Simulation summary

[r2SCAN+D3(BJ)] pyrite-type ruthenium diselenide: VRH Poisson's ratio = 0.222, isotropic aggregate V_P = 6.031 km/s, S-wave velocity of the polycrystalline material = 3.606 km/s, elastic-constant Debye temperature T_D = 457.6 K